ZnTe (F-43m), point defect Sn<sub>Te</sub>, [defect] = 1×10²⁰ cm⁻³, q = -2, ignoring scattering from mobile carriers by PBEsol (partly with r²SCAN force constants) + T-matrix and Boltzmann transport (remark: the same calculation in r2SCAN missed its lab check on dopants that give free carriers; the change in the bonds probably reaches beyond the atoms calculated) → mean phonon-defect scattering rate from the mass change alone (0.5 THz) 0.00048 ns⁻¹, mean phonon-defect scattering rate from the mass change alone (1 THz) 0.013 ns⁻¹, mean phonon-defect scattering rate from the mass change alone (1.5 THz) 0.16 ns⁻¹, mean phonon-defect scattering rate from the mass change alone (2 THz) 0.16 ns⁻¹